Calculated properties

the reaction Ti(C6H6)2* → Ti(cyclo[CCHCHCHCHCH])(C6H6)* + H* on Si/Ti-terminated C54-TiSi2(131) (axes a < b < c) was studied in rev-vdW-DF2 (remark: this method puts whole depositions too far uphill), where its reaction energy for separately adsorbed reactants and products equals -1.54 eV.